When BaSbO₂I [Cmcm] is calculated with r2SCAN+rVV10, the average Ba Bader charge is 1.57 e, the average Sb Bader charge is 1.85 e, the average O Bader charge is -1.34 e and the average I Bader charge is -0.74 e.
When double perovskite Sr₂MgUO₆ is calculated with r2SCAN, the average Sr Bader charge is 1.62 e, the average Mg Bader charge is 1.76 e, the average U Bader charge is 2.90 e and the average O Bader charge is -1.32 e.
We ran r2SCAN on strontium manganese nitride (Sr₂MnN₃) [P-1] and found that its average Sr Bader charge is 1.50 e, its average Mn Bader charge is 1.44 e and its average N Bader charge is -1.48 e.
We ran r2SCAN on niobium cobalt silicide (Nb₃Co₂Si) [Fd-3m] and found that its average Nb Bader charge is 0.64 e, its average Co Bader charge is -0.74 e and its average Si Bader charge is -0.43 e.